Computed values

According to PBEsol on HSE06 geometries, the B_{C} defect in 3C-SiC (3C polytype, charge +1, spin 1, about C3v symmetry, nucleus: C with 4 Si at 1.88 to 1.89 Å, 6.16 Å from the atom with the most spin, mean of 6 alike) (remark: the ground state is unsure) has an A_iso(¹³C) of 1.06 MHz, an axial component b of the carbon-13 hyperfine tensor (A∥ = a + 2b) of 1.11 MHz and an atomic spin population (Voronoi partitioning) of 0.020 electrons.
According to r2SCAN-D4//ωB97X-D3(BJ), gaseous GeH(OH) (name: hydrido(hydroxo)germanium) (remark: not checked against measurements) has a vertical ionization potential of 9.18 eV, an adiabatic ionization energy of 8.90 eV, an electron affinity (vertical) of 0.54 eV, an adiabatic electron affinity (EA_a) of 0.71 eV and an anion VDE of 0.77 eV.
According to rev-vdW-DF2, gaseous Hf(C5Me5)(C6H13N2)(Me)2 (C6H13N2 has SMILES CCN=C(C)[N-]CC) (from the crystal with space group P212121, 4 formula units per primitive cell) has a total dipole moment μ_tot of 3.62 D, a mean Hf-N bond length of 2.248 angstrom and a mean Hf-C bond length of 2.432 angstrom.
According to scalar-relativistic r2SCAN, the isolated neutral Al–Ba diatomic system (lowest of the calculated electronic states) has an energy difference ΔE between the second-lowest and lowest electronic configurations found at a separation of 1.4 Å of 0.66 eV, an energy difference ΔE between the second-lowest and lowest electronic configurations found at a separation of 1.5 Å of 0.91 eV, an energy difference ΔE between the second-lowest and lowest electronic configurations found at a separation of 1.6 Å of 0.98 eV, an energy difference ΔE between the second-lowest and lowest electronic configurations found at a separation of 1.8 Å of 0.81 eV, an energy difference ΔE between the second-lowest and lowest electronic configurations found at a separation of 2 Å of 0.53 eV and an energy difference ΔE between the second-lowest and lowest electronic configurations found at a separation of 2.2 Å of 0.21 eV.
According to rev-vdW-DF2, dmap adsorbed on Al/Ni-terminated NiAl(110) (dmap: 1-dimethylamino-2-propoxide) (remark: this method missed its lab check) has a ΔE_f [CH4(g)/H2O(g)/NH3(g)/H2(g) reference] of 2.96 eV.
At the PBEsol ΔSCF on r2SCAN geometries level, the Br_{O} defect in monoclinic HfO2 (charge +3, on the O site with 3 Hf at 2.04 to 2.14 Å, atom: Hf with 6 O at 1.99 to 2.30 Å and 1 Br at 2.55 Å, 2.4 Å from the defect) (remark: such values missed their lab check, which had only other elements; the frozen core may make Hf's shifts 10 to 20% too large) shows a Hf 4f BE shift vs. pristine crystal of 0.74 eV.
At the r2SCAN+rVV10 level, Pca2₁ ZrO2 with 3.12% Be on cation sites, compensated by vacancies on 1.56% of O sites ((111) thin film under +2% biaxial strain, one quasirandom Zr31BeO63 supercell) shows an average Bader charge of Be of 1.76 e, an average Bader charge of Zr of 2.69 e and an average Bader charge of O of -1.35 e.
According to r2SCAN, an O atom (bonded to 1 In, 1 Ga and 2 Zn; 3.37 Å from the defect) at an O vacancy (charge +2; the missing O was bonded to 1 Ga and 2 Zn; nearest metals Ga at 2.5 Å, Zn at 2.8 Å, Zn at 2.9 Å, In at 3.0 Å and Ga at 3.7 Å) in low-density non-crystalline InGaZnO4 (mass density 4.75 g/cm³) (remark: not checked against measurements; a learned potential made the glass; without the cell's charged background, about 0.2 eV higher per unit of positive charge; with the core hole its sign may differ) has an initial-state O 1s binding energy relative to the average for oxygen in the defect-free film of 0.21 eV and a defect-induced initial-state shift in the O 1s binding energy of the same atom of 0.01 eV.
According to rev-vdW-DF2, the reaction SiClCH3* → CH3* + SiCl* on Ni-terminated δ-Ni2Si(100) (axes b < a < c) has a breaking C-Si bond distance at the TS of 2.56 angstrom, a ν‡ (magnitude of the imaginary frequency, fixed slab) of 104 cm⁻¹, a total net Bader charge of the adsorbed species in the TS geometry of 0.21 e and a ΔZPE‡ (forward) of -0.05 eV.
According to r2SCAN-D4//ωB97X-D3(BJ), gas-phase negative ion formation via e⁻ + MoF3Cl2 → MoF3Cl⁻ + Cl (remark: not checked against measurements) has a 0 K thermochemical threshold energy of 0.53 eV.
At the ωB97M-V//ωB97X-D3(BJ) level, SiHF2⁺ formation from gaseous SiHF2Cl⁺ by neutral loss of Cl (remark: not checked against measurements) shows an energy of dissociation at 0 K of 1.18 eV.
At the ωB97M-V//ωB97X-D3(BJ) level, ZrBr3⁺ → Br⁺ + ZrBr2 in the gas phase (remark: not checked against measurements) shows an energy of dissociation at 0 K of 8.44 eV.
According to RPBE, a •Si≡SiO2 dangling-bond center close to the interface between SiO2 and (110)-oriented Si0.75Ge0.25 biaxially strained to Si (1.4 Å into the amorphous SiO2 from interface 1, total charge 0, reaction: Si• + HCl → Si-Cl + H) (remark: one path at one site in one model; not checked against measurements) has an E_a (forward) of 0.49 eV, a reverse activation energy of 0.34 eV and a total-energy change from initial to final state of 0.14 eV.
At the HSE06 on r2SCAN+rVV10 geometries level, Zr-doped anatase TiO2 (4 Zr replacing Ti per 8 f.u.) (single quasirandom atomic arrangement, relaxed to σ_ij = 0) (remark: the same calculation in r2SCAN+rVV10 missed its lab check; these methods wrongly put other TiO2 phases below rutile) shows a total energy referenced to the rutile polymorph of -102.1 meV per formula unit.
According to rev-vdW-DF2, the dissociation of adsorbed CH3CH2CH2 into adsorbed CH3CHCH2 and H on Cu(111) has a breaking C-H bond distance at the TS of 1.55 angstrom, a ν‡ (magnitude of the imaginary frequency, fixed slab) of 967 cm⁻¹, a total net Bader charge of the adsorbed species in the TS geometry of -0.22 e and a ΔZPE‡ (forward) of -0.15 eV.
At the PBE0-D3(BJ)//ωB97X-D3(BJ) level, the gas-phase dissociation GaMe3 → GaMe2 + CH3 (remark: not checked against measurements) shows a BDE(0 K) of 3.13 eV.
According to B2GP-PLYP-D3(BJ)//ωB97X-D3(BJ), gaseous LaF (name: lanthanum monofluoride) has a relative electronic energy of the triplet (singlet = 0) of 0.16 eV.
According to dielectric-dependent range-separated hybrid r2SCAN, O substituting for S in free-standing monolayer 1T-PtS2 has a ground-state charge for electron chemical potential at midgap of 0.00 e, a q_max (stable charge states) of 1 e and a q_min (stable charge states) of -1 e.
At the r2SCAN-D4/SMD//B3LYP-D4 level, the aqueous cleavage of the Si-C bond of Si(OH)3-CH2SiH3 (a cluster model of SiC or SiCO) by HF with H3O⁺ (3 further explicit waters, etchant at 1 mol/L, its parts already together, dissociative path) (remark: this method missed its lab check; the change with temperature is unreliable) shows a log10 of the reaction rate per bond in 1/s from the Eyring equation at 80 °C with the preassociated etchant complex at 1 M of -8.7.
According to HSE06+rVV10 on r2SCAN+rVV10 geometries, single Li atom on freestanding 1T-ZrS2 monolayer with two S vacancies at nearest sites on opposite faces (adatom at its adsorption site, supercell with 46 sheet atoms) (remark: the spin state depends on the k-mesh) has a highest occupied eigenvalue aligned to the electrostatic vacuum potential on the atom's side of -4.81 eV and an E_LUMO vs. vacuum level on the side with the atom of -4.46 eV.
According to HSE06, the C_{O}–Si_{Hf} center in HfZrO4 (Pc, no. 7) (ordered alloy, lowest-energy configuration for each charge state) (remark: its two charges lie on unlike sites or axes; not checked against measurements) has a (1+/2+) level relative to the valence band maximum of 3.45 eV, a pressure coefficient of ε(+2/+1) − E_V of 37 meV/GPa and a pressure dependence of the (+2/+1) level depth below E_C, d(E_C − E_T)/dP of -26 meV/GPa.
At the r2SCAN + a Boltzmann size-effect model level, NbPd2 (Immm, no. 71) ((111)-oriented single crystal, current direction [1-10], completely diffuse boundary scattering at the surfaces) (remark: not checked against measurements; its bulk resistivity comes from a calculation that missed its lab check) shows a resistivity at 295 K for a film thickness of 5 nm of 18.3 μΩ-cm, a resistivity at 295 K for a film thickness of 10 nm of 14.4 μΩ-cm and a resistivity at 295 K for a film thickness of 20 nm of 12.3 μΩ-cm.
According to ωB97M-V/C-PCM//B3LYP-D4, Si-N bond scission by aqueous HF in SiF3-N(SiH3)2 (a model cluster for Si3N4) (3 extra explicit H2O, [etchant] = 1 M, associative pathway) (remark: this method missed its lab check; ωB97M-V's Si-N barriers are far below those from measured etch rates) has a ΔG‡ at 25 °C (maximum rise in G from the reactants or any prior minimum) of 44.6 kJ/mol and a log10 k (Eyring, per bond, k in s⁻¹, 25 °C, 1 M etchant) of 5.0.
According to B3LYP-D4/C-PCM, the aqueous cleavage of the Si-N bond of Si(OH)3-NHSiF3 (a cluster model of silicon nitride) by HF (3 further explicit waters, etchant at 1 mol/L, associative path) (remark: this method missed its lab check; ωB97M-V's Si-N barriers are far below those from measured etch rates) has a Gibbs free energy rise ΔG (25 °C, between the two barrier-defining points of ωB97M-V) of 60.3 kJ/mol.